DFT results

r²SCAN run on ordered Cs0.2Rb0.8I [No. 71] finished: electron effective mass = 0.35 m_0
TASK run on Cu2Te2O5Cl2 [No. 81], S atom occupying a Cl lattice site, 25% S-doped (remark: not the ground state; doubtful: the moment doesn't fit the electron count, so bands are partly filled on this k-mesh) finished: calculated largest energy gap near the Fermi level = 1.593 eV, calculated HOMO-LUMO gap = 0.000 eV
HSE06 run on ordered Ga0.75Al0.25P0.875Sb0.125 [No. 1], neutral P vacancy (site 5 of 7), pure-element reservoirs, 32-atom supercell (remark: doubtful: it includes the strain energy of another functional's geometry) finished: defect formation energy = 3.64 eV
M06-SX run on Hf5Te4 [I4/m] finished: DOS near EF (about ±0.4 eV) = 0.394 states/eV per atom
optB88-vdW run on GaIn2P2As [No. 164], neutral In vacancy, 24-atom supercell finished: DOS near EF (about ±0.4 eV) = 0.467 states/eV per atom
LDA run on BiGa2In6 [No. 12], (010) surface, slab thickness = 9.4 Å finished: work function = 4.19 eV
PBEsol run on breyite (CaSiO3) [No. 2], Se atom occupying an O lattice site (site 1 of 9), 1/36 substitution finished: a-axis length = 6.595 Å, b lattice parameter = 6.814 Å, unit cell dimension c = 9.446 Å, avg. dopant–NN distance = 2.144 Å, ΔV/V (per-atom volumes) = 3.277 %
r²SCAN run on Ca4IrPt [C2/c], (001) surface, 10.5 Å film finished: avg. NN distance rNN = 2.814 Å, slab thickness d between the centres of the outermost atoms = 9.461 Å, minimum distance between any two atoms = 2.624 Å
rev-vdW-DF2 run on stannite HgCu2SiTe4 [No. 121], Zn atom occupying a Hg lattice site, 1/5 substitution (remark: doubtful: it includes the strain energy of another functional's geometry) finished: substitutional energy = -0.57 eV
r²SCAN run on MnTl2MgF6 [No. 225] finished: highest spin moment of any atom = 4.453 Bohr magnetons
r²SCAN run on Ti6Ga2As [P-62m], (10-10) surface, 12.1 Å film finished: avg. NN distance rNN = 2.615 Å, slab thickness d between the centres of the outermost atoms = 10.48 Å, minimum distance between any two atoms = 2.532 Å
r²SCAN+SOC run on In2Ir2Sr [No. 139], (100) surface, slab thickness = 6.7 Å finished: work function = 4.12 eV
mBEEF run on InFeHf2 [No. 123], (110) surface, slab thickness = 4.3 Å finished: DOS near EF (about ±0.2 eV) = 0.885 states/eV per atom
WC run on AgGa2AsSeS [C2221] finished: cell volume per atom = 23.2 A^3/atom
HSE06 run on GaZn7Ca2 [No. 115] finished: bulk modulus = 51 GPa
PBEsol run on Ru4VSc3 [No. 123], (110) surface, slab thickness = 4.4 Å finished: calculated bandgap energy = 0.00 eV
r²SCAN run on FeIr2 [P-3m1], (11-20) surface, 5.3 Å film finished: avg. NN distance rNN = 2.483 Å, slab thickness d between the centres of the outermost atoms = 4.057 Å, minimum distance between any two atoms = 2.443 Å
HSE06 run on Mg2SnSiN4 [P2221], neutral Si vacancy, 32-atom cell finished: calculated HOMO-LUMO gap = 1.254 eV, highest spin moment of any atom = 0.729 Bohr magnetons
HSE06 run on Bi2In2Sr2As [No. 12], Si atom occupying a Bi lattice site, 1/8 substitution finished: DOS near EF (about ±0.4 eV) = 0.262 states/eV per atom
PBEsol run on rutile-type IrO2, Sr atom occupying an Ir lattice site, 1/8 substitution finished: substitutional energy = -1.75 eV
PBEsol+DMFT run on AlCr3Zn2Se8 [No. 166], neutral interstitial Cu, 28-atom supercell finished: maximum long-time d-shell magnetic moment in the paramagnetic phase = 3.648 Bohr magnetons, maximum instantaneous local moment of a d shell = 3.810 Bohr magnetons
r²SCAN run on GeSiC [No. 109], (100) surface, slab thickness = 10.0 Å finished: work function = 4.70 eV
MACE-MPA-0 (machine-learned potential) run on Ga5N2P3 [No. 44] finished: lowest zone-center optical phonon frequency (negative if imaginary) = 76.78 cm-1
r²SCAN+rVV10 run on Zn2Cd5STe6 [No. 1], neutral S antisite on the Te site (site 1 of 6), pure-element reservoirs, 28-atom supercell (remark: doubtful: it includes the strain energy of another functional's geometry) finished: defect formation energy = -0.50 eV